Task: estimate the r2SCAN with semicore states result for an In atom (bonded to 5 O at 2.09 to 2.16 Å) in reduced-density amorphous InGaZnO4 (ρ = 5.53 g cm⁻³) (defect-free, quenched sample 4) (remark: such values missed their lab check, which had only other elements; a learned potential made the glass).
Answer: indium-115 quadrupolar coupling C_Q 244 MHz

Q: What does binary-encounter-Bethe (BEB) theory on Hartree-Fock orbitals with an ωB97M-V threshold give for gaseous Al(NH2)3 (name: triamidoaluminium) (remark: not checked against measurements)?
A: The ionization rate constant Kiz for Maxwellian electrons at Te = 2 eV is 3.9e-16 m³/s, the ionization rate constant Kiz for Maxwellian electrons at Te = 3 eV is 2.8e-15 m³/s, the ionization rate constant Kiz for Maxwellian electrons at Te = 5 eV is 1.6e-14 m³/s and the ionization rate constant Kiz for Maxwellian electrons at Te = 10 eV is 7.8e-14 m³/s.

Task: estimate the HSE06 on r2SCAN geometries result for Al-doped 4H-SiC (P6₃mc, 1.3×10²¹ cm⁻³, 2.78% of Si sites substituted) (periodic array of neutral dopants, site beside 4 C (hexagonal), at the undoped r2SCAN lattice, site symmetry 3m, no spin-orbit coupling) (remark: not checked against measurements; another form is close in energy, and other methods may prefer it).
Answer: relative band velocity at EF (doped/undoped, with the dopant-array band-folding correction) 0.98, Bloch character of the unfolded band at the Fermi energy 79 %, Al character of the band at the Fermi surface 3.5 % and fraction of the band on the replaced host atom prior to doping, at the Fermi surface 0.7 %

Q: What does RPBE on r2SCAN+rVV10 geometries give for single Ir atom on freestanding monolayer h-BN with a tetravacancy (one B and its three nearest neighbours missing) (remark: not checked against measurements; leaving the opening costs more)?
A: The penetration barrier through the sheet from the landing site is 0.05 eV.

Q: What does transition-state theory on r2SCAN+rVV10 give for the reaction Mo(CO)6 → Mo(CO)5* + CO at a full inhibitor layer of 1,2,4-triazole (bound by triazole + OH* → C2H2N3* + H2O; 3.4 per nm²), less one molecule per cell, on amorphous SiO2 surface with an OH density of 4.1 nm⁻² (1.45 nm² cell, gas at 10 Pa) (remark: not checked against measurements; one patch of a glass that a learned potential made; the slab has a lower form; with estimated vibrations)?
A: The log10(net TOF / s⁻¹) at 150 °C, without competing reactions is -14.1, the log10(net TOF / s⁻¹) at 250 °C, without competing reactions is -11.5 and the log10(net TOF / s⁻¹) at 350 °C, without competing reactions is -9.7.

Task: estimate the HSE06 (partly with r2SCAN force constants) + T-matrix and Boltzmann transport result for Cr on Al's site in α-Al2O3 (R-3c) (neutral, 3 unpaired electrons, 1e20 defects/cm³) (remark: the same calculation in r2SCAN missed its lab check; leaves out scattering by the defect's spin or reorientation).
Answer: lattice thermal conductivity perpendicular to the c axis at room temperature 34.9 W m-1 K-1 and lattice thermal conductivity along the c axis at room temperature 36.4 W m-1 K-1

Task: estimate the HISS result for H_i defect in amorphous In-Ga-Zn oxide, cation ratio In:Ga:Zn = 2:1:2 (161-atom sample no. 7, Fermi level at the conduction band minimum, against ½H2) (remark: a learned potential made the glass; not checked against measurements).
Answer: formation energy of the energetically most favourable site, charge +1 -1.13 eV and defect formation energy at the lowest-energy site (q = -1, only the hydride counted for q = -1) 0.42 eV

Q: What does r²SCAN give for a Zn atom (neighbours O at 1.94, 2.03 and 2.03 Å; H at 1.65 Å; nearest metal In at 3.06 Å; 1.65 Å from the defect) at interstitial H (charge -1; as H on metal; nearest metals Zn at 1.7 Å, Zn at 1.7 Å, In at 3.0 Å, In at 3.2 Å and Ga at 3.3 Å) in amorphous multicomponent oxide with In, Ga and Zn cations in a mole ratio of 3:1:2 (remark: such values missed their lab check; a learned potential made the glass; the structure isn't a minimum in HSE06; usually not the lowest form at this charge; includes a lasting rearrangement of the glass)?
A: The ⁶⁷Zn quadrupole coupling C_Q (eQV_zz/h) is -10.7 MHz and the quadrupolar asymmetry parameter ηQ is 0.53.

Q: What does B2GP-PLYP-D3(BJ)//ωB97X-D3(BJ) give for gaseous Rh(EtCp)⁻ (quartet, anion of: (ethylcyclopentadienyl)rhodium) (remark: the doublet is spin-contaminated, so the true gap may differ much)?
A: The ΔEel(quartet → doublet) is 0.37 eV.

Q: What does ωB97M-V//ωB97X-D3(BJ) give for the gas-phase dissociative ionization e⁻ + TiCpF3 → TiCpF2⁺ + F + 2 e⁻ (remark: not checked against measurements)?
A: The thermochemical threshold at 0 K is 13.00 eV.

Task: estimate the ωB97M-V//ωB97X-D3(BJ) result for the gas-phase dissociative ionization e⁻ + Ir(acac)(C2H4) → Ir(C2H4) + acac⁺ (rearranged) + 2 e⁻ (acac: acetylacetonato) (remark: not checked against measurements).
Answer: thermochemical threshold at 0 K 11.95 eV

Q: What does scalar-relativistic ωB97M-V give for a pair of neutral He and Si atoms in vacuum (lowest electronic state found, classical scattering by the repulsive part of the potential, by centre-of-mass energy) (remark: not checked against measurements)?
A: The momentum-transfer cross section at 100 eV is 1.11 Å², the momentum-transfer cross section at 300 eV is 0.485 Å², the momentum-transfer cross section at 1000 eV is 0.144 Å² and the momentum-transfer cross section at 3000 eV is 0.0414 Å².